Simulation summary

MoReS8Ta2 [Cm], (100) in-plane biaxial strain of +2.4% | r²SCAN+D3(BJ) (remark: doubtful) | average DOS within approximately ±0.4 eV of the Fermi level 0.222 states/eV per atom
CuTe (copper monotelluride) [P63mc] | PBEsol | average DOS within approximately ±0.4 eV of the Fermi level 0.673 states/eV per atom
NbW3Se5Te3 [Cm], +3% biaxial strain in the (100) plane, other dimensions held | rev-vdW-DF2 (remark: doubtful) | average DOS within approximately ±0.4 eV of the Fermi level 0.299 states/eV per atom
TaSiC2 [P63mc] | r2SCAN | average DOS within approximately ±0.4 eV of the Fermi level 0.232 states/eV per atom
AgNaO [P4/mmm] | PBEsol (remark: doubtful) | average DOS within approximately ±0.4 eV of the Fermi level 0.102 states/eV per atom
AlIn3Ni2 [Cmmm], lattice fixed to that of Pt2In3Al | PBEsol | average DOS within approximately ±0.4 eV of the Fermi level 0.512 states/eV per atom
MoGe2 (molybdenum digermanide) [Pnma] | PBE | average DOS within approximately ±0.4 eV of the Fermi level 0.141 states/eV per atom
Ba3Se9Ti2Zr [P4mm] | r2SCAN | average DOS within approximately ±0.4 eV of the Fermi level 0.177 states/eV per atom
RuNi3Si8 [Cmmm] | r2SCAN | average DOS within approximately ±0.4 eV of the Fermi level 0.223 states/eV per atom
Nb2S3Se [P-3m1] | PBE (remark: doubtful) | average DOS within approximately ±0.4 eV of the Fermi level 0.689 states/eV per atom
C2Hf5N4Zr [P-3m1] | PW91 | average DOS within approximately ±0.4 eV of the Fermi level 0.263 states/eV per atom
MoSi8VW2 [P2/m], (010) in-plane biaxial strain of -2% | PBE | average DOS within approximately ±0.4 eV of the Fermi level 0.249 states/eV per atom | ΔE vs. the undeformed cell 19.45 meV/atom | average in-plane normal stress (+ tensile, − compressive) -11.98 GPa
As3B2In [P-6m2] | PBE+D3(BJ) | average DOS within approximately ±0.4 eV of the Fermi level 0.298 states/eV per atom
Hf2S2Se6TiZr [Cm] | rev-vdW-DF2 | average DOS within approximately ±0.4 eV of the Fermi level 0.184 states/eV per atom
NbO2 [Pnma], on the lattice of VO2 | PBEsol | average DOS within approximately ±0.4 eV of the Fermi level 0.284 states/eV per atom
N2TiZr [C2/m] | r2SCAN | average DOS within approximately ±0.4 eV of the Fermi level 0.383 states/eV per atom